Computed values

Q: What does DD-RSH-CAM give for Al6N5As (space group R3) (+1% biaxial strain in the (0001) plane, other dimensions held)?
A: The calculated band gap Eg is 3.34 eV.

Task: estimate the DFT (PBEsol) result for Pt3Ag5 (space group R-3m).
Answer: calculated band gap Eg 0.00 eV

Task: estimate the SCAN+rVV10 result for MgTiFe4 (space group F-43m) (+1% uniaxial strain along [111]) (remark: doubtful).
Answer: calculated band gap Eg 0.00 eV

Task: estimate the r²SCAN+D3(BJ) result for Ga8TeSe4S3 (space group P3m1).
Answer: calculated band gap Eg 0.70 eV

Q: What does GW (G0W0@HSE06) give for Ag2O3 (space group Fdd2) (+1% biaxial strain in the (100) plane)?
A: The calculated band gap Eg is 1.86 eV.

Task: estimate the HSE06+D3 result for GeH3Cl (space group Cmc21) (at 2 GPa).
Answer: calculated band gap Eg 5.98 eV

Q: What does DFT (r2SCAN) give for Sr2HfSe4 (space group I4/mmm) (keeping the Ba2HfSe4 lattice)?
A: The calculated band gap Eg is 0.79 eV.

Task: estimate the HSEsol result for MnNi7 (space group Fm-3m).
Answer: calculated band gap Eg 0.00 eV

Q: What does GW (G0W0@HSE06) give for Al2SnSe (space group I-42d) (pressurized to 4 GPa)?
A: The calculated band gap Eg is 1.69 eV.

Task: estimate the DSH result for Al4Te3Se3 (space group Cm) (on the lattice of Al4Te3S3).
Answer: calculated band gap Eg 3.06 eV

Task: estimate the hybrid DFT (HSE06) result for SnPt2MoTe8 (space group P2/m).
Answer: calculated band gap Eg 0.00 eV

Q: What does hybrid DFT (HSE06) give for MnCo2B4 (space group Immm) (up-down-up-down spin configuration)?
A: The calculated band gap Eg is 0.00 eV.

Q: What does hybrid DFT (HSE06) give for V6Cr2Mo3In (space group Immm) (pressurized to 9 GPa)?
A: The calculated band gap Eg is 0.00 eV.

Task: estimate the B3PW91 result for Y6WS12 (space group R-3).
Answer: calculated band gap Eg 1.65 eV

Q: What does r²SCAN+D3(BJ) give for C5N4 (space group R3c) (at 2 GPa)?
A: The calculated band gap Eg is 5.77 eV.

Task: estimate the hybrid DFT (HSE06) result for WCoNi6 (space group P4/mmm).
Answer: calculated band gap Eg 0.00 eV